DFT results

crystal & space group & case & functional & frequency below which phonons contribute 50% of κL in 100 nm grains [1/cm] & frequency below which phonons contribute 90% of κL in 100 nm grains [1/cm] \\
\hline
β-BeI2 & - & T = 600 K & r2SCAN+rVV10 & 22 & 86 \\
B5 Ba3 O14 P1 Zn1 & Pmn21 & T = 600 K & r²SCAN & 60 & 621 \\
BaSr2As2 & P-3m1 & at 300 K & r2SCAN+rVV10 & 50 & 136 \\
Ba3Mg2Cu2P4 & P-3m1 & at 300 K & r²SCAN & 76 & 211 \\
Al1 La1 O3 & Imma & T = 300 K & r²SCAN & 237 & 476 \\
orthorhombic perovskite NdTiO3 & - & T = 600 K & r2SCAN+U & 73 & 334 \\
O6 W1 Y2 & P2/c & T = 600 K & r²SCAN & 66 & 270 \\
Cd1 Cu2 S4 Si1 & I-42m & T = 600 K & r²SCAN & 42 & 75 \\
N2 O1 Zr2 & I4/mmm & T = 300 K & r²SCAN & 101 & 443 \\
type-II clathrate Si & Fd-3m & T = 600 K & r²SCAN & 105 & 227 \\
As2 S1 Te2 & P-1 & T = 600 K & r2SCAN+rVV10 & 25 & 76 \\
Cu1 In5 S4 Se4 & P-42m & T = 600 K & r2SCAN+rVV10 & 37 & 73 \\
Pt1 S1 Se1 & C2/m & T = 300 K & r2SCAN+rVV10 & 80 & 141 \\
As1 S1 Si1 & P-1 & T = 300 K & r2SCAN+rVV10 & 67 & 185 \\
mullite-type Al5O6(BO3) & - & T = 600 K & r²SCAN & 110 & 423 \\
Mg2 N3 Ta1 & C2/c & T = 300 K & r²SCAN & 95 & 293 \\